formula & symmetry & system & functional & mean outward displacement of first-shell atoms from the defect site [Å] & maximum host-atom displacement Δr_max [Å] \\
\hline
rhombohedral Sc7NiBr12 & R-3 & neutral vacancy on the Sc sublattice (V_{Sc}) (next to 5 Br and 1 Ni), 40-atom cell & r2SCAN meta-GGA & 0.040 & 0.197 \\